Computed values

trigonal PbZrCO in P3m1, No. 156 by rSCAN (remark: doubtful: it includes the strain energy of another functional's geometry) → formation energy from the elements -0.71 eV per atom
hexagonal MgFeGe in P-62m, No. 189 by DFT (PBE) (remark: doubtful: it includes the strain energy of another functional's geometry) → formation energy from the elements -0.04 eV per atom